Calculated properties

formula, space group, system, method, remark, result, observed
In2AlP3, P-3m1, "(10-10) surface, 13.0 Å film", DFT (PBEsol), -, surface formation energy 0.79 J/m^2, -
vacancy-ordered double perovskite Cs₂SnCl₆(111) surface, -, 11.9 Å thick film, HSE06@PBE, -, ionization potential (IP) 7.80 eV, -
Bi2 Mn1 Se2 Te2, #1, "neutral antisite Mn on the Bi sublattice (site 2 of 2), 28-atom simulation cell", rVV10, "doubtful: the moment doesn't fit the electron count, so bands are partly filled on this k-mesh", computed HOMO-LUMO energy gap ΔE_HL 0.000 eV, -
MoRu2Co, P4/mmm, -, r2SCAN meta-GGA, -, electronic density of states near the Fermi level (within about 0.4 eV) 0.818 states/eV per atom, -
monoclinic InSe, -, -, r2SCAN+rVV10, -, computed band gap E_g 0.87 eV, "InSe (γ, R3m): band gap = 1.26 eV (single crystal, 300 K, direct)"
Ir1 Ni3 Si4, #6, "neutral antisite Si on the Ni sublattice (site 1 of 3), relative to the pure elements, supercell of 32 atoms", DFT (PBEsol), -, E_f 2.18 eV, -
S1 Se1 Sn1, #156, "two-dimensional crystal, 2 layers thick", DFT-LDA, -, cleavage energy 0.23 J/m^2, -
In(001) surface, #220, 3.9 Å thick film, r2SCAN meta-GGA, -, electronic density of states near the Fermi level (within about 0.2 eV) 0.934 states/eV per atom, -